Computed values

compound  symmetry  system  method  remark  result  experiment
Sn<sub>3</sub>MgO<sub>4</sub>  #38  -  PBE0  -  calculated bandgap energy 2.47 eV  -
MoMg<sub>2</sub>N<sub>2</sub>Cl  #187  tungsten incorporated on the molybdenum sublattice, 1 in 4  PET-MAD-S 1.6 (machine-learned potential)  -  substitution energy E<sub>sub</sub> 0.15 eV  -
Ti2BSn  P63/mmc  neutral Ti vacancy, 32-atom cell  GGA-PBE  -  density of states within about 0.4 eV of the Fermi energy 0.522 states/eV per atom  -
In<sub>5</sub>Ag<sub>4</sub>AuSn<sub>2</sub>  #8  -  GGA-PBEsol  doubtful: the cell and its end members may not have kept one structure  energy of mixing ΔE<sub>mix</sub> (reference states: Au<sub>3</sub>Ag<sub>4</sub>In<sub>5</sub> and Sn<sub>3</sub>Ag<sub>4</sub>In<sub>5</sub>, both in space group Cm) 23.66 meV atom⁻¹  -
Co<sub>3</sub>FeZr<sub>2</sub>  #166  -  GGA-PBE  -  density of states within about 0.4 eV of the Fermi energy 1.157 states/eV per atom; spin polarisation near the Fermi level -26.82 %; maximum spin magnetic moment on a single atom 2.009 Bohr magnetons  -
Ta3TiC4  Pm-3m  Nb substituting for Ti, 1 in 4  PET-OMat-S (machine-learned potential)  -  substitution energy E<sub>sub</sub> 0.99 eV  -
Cs2O  R-3m  (11-20) surface, 8.5 Å film  DFT-LDA  -  valence band maximum below the vacuum level 2.34 eV  -
InScYN<sub>3</sub>  -  (010)-oriented film, about 7 Å thick (on the ordered crystal's own axes), with La for the outermost Y  GGA-PBE  -  valence band maximum below the vacuum level 3.33 eV  -
FeZr<sub>2</sub>  #140  neutral iron self-interstitial, 24-atom cell  GGA-PBEsol  -  largest displacement magnitude among host-lattice atoms 0.283 Å  -
B3 AlAs (1 1 0)  -  22.3 Å film  PBEsol+D3  -  electron affinity (EA) 4.37 eV  AlAs (F-43m): electron affinity = 3.5 eV (300 K)
PtHfS<sub>2</sub>Te<sub>2</sub>  #6  -  PBE+D3(BJ)  -  avg. interlayer spacing 6.012 Å  -
K<sub>2</sub>Na<sub>3</sub>F<sub>5</sub>  #166  neutral interstitial hydrogen atom, 30-atom cell, from the pure elements  SevenNet-l3i5 (machine-learned potential)  -  defect formation energy 2.95 eV  -